Computed values

- wurtzite AlN (P63mc), Hf on Al's site next to Sc on Al's site, charge 0, spin 1/2, about C1 symmetry, nucleus: N with 2 Al at 1.83 to 1.85 Å, 1 Hf at 2.02 Å and 1 Sc at 2.07 Å, 2.07 Å from the atom with the most spin: r²SCAN on HSE06 geometries quadrupole coupling eQVzz/h of ¹⁴N 0.91 MHz, net spin on the atom (in its Voronoi cell) 0.049 electrons